Simulation summary

crystal & symmetry & case & theory & remark & formation enthalpy [eV] \\
\hline
Pd2Te3 & R-3m & neutral Pd interstitial, 35-atom cell, Pd-rich & r2SCAN+D3(BJ) & - & -0.14 \\
Cu2ZrSTe2 & P-1 & neutral Te vacancy (4-fold site), 24-atom cell, from the pure elements & PBEsol & - & 3.33 \\
TiSn$_{3}$S$_{6}$Se$_{2}$ & P3m1, trigonal & neutral sulfur vacancy ($\mathrm{V_{S}}$) (site 4 of 6), relative to the pure elements, supercell of 36 atoms & r2SCAN+rVV10 & - & 1.62 \\
Sn$_{2}$GeSe$_{3}$ & P3m1, trigonal & neutral selenium vacancy ($\mathrm{V_{Se}}$) (site 3 of 3), relative to the pure elements, supercell of 24 atoms & HSE06 & doubtful: it includes the strain energy of another functional's geometry & 1.84 \\